According to GGA-PBEsol, tetragonal SmSb2O4Br (P4/mmm) has a magnetic moment per atom of 0.6 μB per atom.

According to AM05, monoclinic SnMn2Se4 (P2/m) (remark: doubtful: it includes the strain energy of another functional's geometry) has an E_f of -0.3 eV per atom.

According to r²SCAN, In4PAsSb2 (Pmm2) (at 6 GPa) has a lowest zone-center optical phonon frequency (negative if imaginary) of 21.34 cm⁻¹.

According to GGA-PBEsol, tetragonal ordered Sn0.25Ge0.75S2 (P-4) (at the lattice parameters of SnGe3Se8) has a calculated VBM–CBM gap of 2.1 eV.

According to mBJ, Cd2Zn2S3Se (Amm2) has an average electron effective mass of 0.24 mₑ.

According to HSE, tetragonal SnVHf (I4/mmm) has a c33 of 219.0 GPa, a c44 of 70.97 GPa and a Poisson's ratio from the Hill-averaged bulk and shear moduli of 0.349.

At the BLYP level, MgIr4Zn2Ga (P4/mmm) shows an E_f of -0.3 eV per atom.

At the r²SCAN level, monoclinic CdCu2SiSeTe3 (Cm) shows an E_f of -0.3 eV per atom.